DFT results

We ran r²SCAN on Ca2Pd3Ga (R-3m, no. 166) and found that its D(E) averaged from about 0.2 eV below to about 0.2 eV above EF is 0.397 states/eV per atom, its polycrystalline shear modulus in the Voigt-Reuss-Hill approximation is 35.66 GPa, its aggregate Young's modulus Y (VRH) is 95.07 GPa, its elastic stiffness c11 is 159.3 GPa, its elastic stiffness c12 is 57.28 GPa and its elastic stiffness c13 is 63.16 GPa.